[r²SCAN] amorphous InGaZnO4, O atom (bonded to 2 In and 1 Ga; 3.69 Å from the defect) at an O vacancy holding one H (charge -1; as H on metal; the missing O was bonded to 2 In, 1 Ga and 1 Zn; nearest metals In at 1.6 Å, In at 2.0 Å, Zn at 2.2 Å, Ga at 3.3 Å and Ga at 3.4 Å) (remark: such values missed their lab check; a learned potential made the glass; metals trap two of the electrons, and in HSE06 such forms are almost never as stable as charge +1; the sign means little, as η is near 1): NQCC C_Q for ¹⁷O = -3.80 MHz, electric field gradient asymmetry parameter = 0.95